In3Te4 (R-3m), -1.5% uniaxial strain along [1-100] by HISS+SOC -> calculated electronic band gap 0.00 eV